First-principles data

At the DFT (r2SCAN) level, a (10-10)-oriented surface of Pt2Si3 (space group P63/mmc) shows a surface energy of 1.13 J/m2.
At the DFT (r2SCAN) level, a (211)-oriented surface of titanium monoboride (space group Pnma) shows a surface energy of 3.01 J/m2.
At the DFT (r2SCAN) level, PbCu2CdSe3S (space group Cm) shows a net spin moment of 0.00 Bohr magnetons per atom.
At the the study of a defect in DD-RSH-CAM (with r²SCAN's lattice and size correction) level, interstitial N in 4H-ZnS (space group P63mc) shows a depth of the defect donor level below the conduction band edge (DD-RSH-CAM functional) of 2.46 eV, a DD-RSH-CAM acceptor transition level of the defect relative to the valence band maximum of 2.67 eV and a deepest defect level from the nearest band edge (DD-RSH-CAM) of 1.66 eV.
At the hybrid DFT (HSE06) level, SrNiTeO6 (space group P312) shows a calculated band-gap energy of 3.22 eV.
At the DFT (r2SCAN) level, Fe4GaAl3 (space group I4/mmm) shows a ΔEf of -0.15 eV per atom.
At the the study of a defect (r²SCAN, against HSE06's band edges) level, O vacancy in rhombohedral BiAlO3 (space group R3c) shows a formation energy of V_O at midgap in the O-poor limit of 1.08 eV.
At the r²SCAN+rVV10 level, Ca8Zn4Ge5Si3O28 (space group P1) shows a shear modulus of 44 GPa and a Young's modulus of 113 GPa.
At the hybrid DFT (HSE06) level, indium monosulfide (space group P63/mmc) shows a calculated band-gap energy of 1.63 eV. When InS (orthorhombic, Pnnm) is measured, the band gap is 1.9 eV.
At the hybrid DFT (HSE06) level, SrAl2Sb2O7 (space group R-3) shows a calculated minimum direct band gap of 4.76 eV and a calculated energy gap including spin-orbit interaction of 4.44 eV.
At the hybrid DFT (HSE06) level, pyrochlore Hg2Nb2O7 shows a calculated band-gap energy of 2.05 eV. In the lab, it shows a band gap of 1.8 eV.
At the G0W0@r²SCAN (with r²SCAN's spin-orbit coupling added) level, SrSnGeO5 (space group C2/c) shows a calculated minimum direct band gap (G0W0+SOC) of 5.17 eV and a calculated offset of the smallest direct gap above the band gap in G0W0 with SOC of 0.04 eV.
At the hybrid DFT (HSE06) level, Ga4SiC4 (space group P63mc) shows a ΔEf of 0.38 eV per atom.
According to r²SCAN, against HSE06's band edges, interstitial Cu in Y3Si6N11 (space group P4bm) has a donor depth below Ec of 0.76 eV, an acceptor ionisation energy (EA − EV) of 3.55 eV and an energy separation between the deepest defect level and the nearest band edge of 0.86 eV.
According to DFT (r2SCAN), Ti3Si (space group Cmcm) has a shear modulus of 61 GPa and a Young's modulus of 159 GPa.
At the RPBE level, a (112)-oriented surface of Cd2TeSe (space group P-4m2) (remark: relaxed again to a volume 9% larger than its try's) shows a RPBE adsorption energy of C of 5.46 eV.
According to r²SCAN+rVV10, In3AsP2 (space group Cc) has a ΔEf of -0.35 eV per atom.
According to r²SCAN+U, beta-CrPO4 (space group Cmcm) has a highest magnetic moment on any atom of 2.41 μ_B, a saturation magnetisation μ_0M_s of 0.00 T and an energy advantage of parallel spin alignment over the best alternative arrangement of -8 meV per magnetic atom. Experimentally, it has an ordered moment of 2.5 μB (β, CrVO4 type, for Cr, neutron diffraction).
At the DFT (r2SCAN) level, tristrontium silicate (space group P4/ncc) shows an ion-clamped dielectric constant (r²SCAN) of 3.21.
According to DFT (r2SCAN), cesium tetraiodocadmate (space group Pnma) has a net spin moment of 0.00 Bohr magnetons per atom.
According to rev-vdW-DF2, InSbS3 (space group Cmc21) has a density of 4.61 g/cm3 and a formation energy ΔEcp relative to the most competing phases of 49 meV per atom.
At the DFT (r2SCAN) level, lithium metaplumbate (space group C2/c) shows a self-trapping energy EST of a hole of 0.637 eV and a position of the hole polaron level relative to the valence band edge of 1.89 eV.
At the hybrid DFT (HSE06) level, Zn4Fe4Rh3SbO16 (space group C2/m) shows a volume per atom of 11.1 Å3/atom.
At the DFT (r2SCAN) level, a (013)-oriented surface of TiNb2C2 (space group Fddd) (remark: on (013), with the saddle 0.37 eV below the gas) shows an activation barrier Ea for dissociative adsorption of NH3(g) calculated with the r2SCAN functional of 0.00 eV.
At the DFT (r2SCAN) level, LiRu3Al4 (space group P4/mmm) (no spin) shows a ΔEf of -0.67 eV per atom.
According to r²SCAN+rVV10, CaMnI4 (space group C2/m) has an energy per unit area required to peel a layer from the bulk of 11.5 meV/Å².
According to DFT (r2SCAN), the (001) surface of Ca3Zn3Ga8 (space group Immm) has a surface energy of 0.84 J/m2.
According to r²SCAN+rVV10, K2Li2SnTe4 (space group Fmm2) has a density of 4.26 g/cm3, a formation energy ΔEcp relative to the most competing phases of 7 meV per atom and a cohesion energy of 3.01 eV per atom.
At the DFT (r2SCAN) level, rhombohedral aluminium fluoride (treated as non-magnetic) shows a density of 3.24 g/cm3 and a cohesion energy of 5.43 eV per atom. In the lab, AlF3 (R-3c) shows a cohesive energy of 2067.5 kJ/mol, or 5.3571 eV per atom (298 K, enthalpy of atomisation at 298.15 K). In the lab, AlF3 (trigonal, R-3c) shows a density of 3.1 g/cm³.
According to hybrid DFT (HSE06), zinc gallate (space group Imma) has a ΔEf of -1.83 eV per atom.
At the DFT-PBEsol level, Tb2Os2Ge2B (space group C2/m) shows a shear modulus of 60 GPa and a Young's modulus of 156 GPa.
At the r²SCAN with spin-orbit coupling level, Cd2Zn2TeSe3 (space group C2) shows a r2SCAN k-linear spin-splitting coefficient at the CBM of 0.04 eV Å, a Rashba contribution to the spin texture at the conduction band edge (r2SCAN) of 0.00 % and a valley splitting energy at the top of the valence band with the r2SCAN meta-GGA of 0.000 meV.